DFT results

When V$_{3}$Ca$_{5}$O$_{12}$ (#19) is calculated with r2SCAN+U, the G is 32 GPa and the E-modulus is 80 GPa.
We ran r²SCAN on TiHf$_{2}$N$_{3}$ (#139) and found that its net magnetic moment μ is 0.00 Bohr magnetons per atom.
We ran GGA-PBEsol on a (21$\bar{3}$1)-oriented surface of AlLu$_{3}$O$_{6}$ (#148) and found that its IP is 5.03 eV.
We ran r2SCAN+rVV10 on In$_{2}$AgAsSe$_{2}$ (#8) and found that its net magnetic moment μ is 0.00 Bohr magnetons per atom.
We ran HSE on Ca(SH)2 (Pnnm) and found that its computed bandgap is 4.47 eV.
When Fe$_{3}$MnTi$_{2}$ (#194) is calculated with r²SCAN, the bulk modulus B is 124 GPa.
We ran r2SCAN+DMFT at 600 K with a fixed double counting on AlPt$_{4}$Fe$_{3}$ (#47) and found that its magnetic-ion share of the DMFT DOS at the gap edge where that share is smaller (0 if gapless or if a wide band sets the gap) is 0.00 %.
When Al$_{2}$GeO$_{5}$ (#58) is calculated with G₀W₀@r2SCAN, the min. E$_{g}$^dir (G0W0, r2SCAN start) is 7.18 eV and the offset of the smallest direct gap above the band gap in G0W0 starting from r2SCAN is 0.00 eV.